Calculated properties

Task: estimate the r²SCAN result for Ni2In-type GeMnNi.
Answer: G-modulus 67 GPa and Young modulus 173 GPa

Q: What does r²SCAN give for ReNi7 (Fm-3m)?
A: The G-modulus is 95 GPa and the Young modulus is 252 GPa.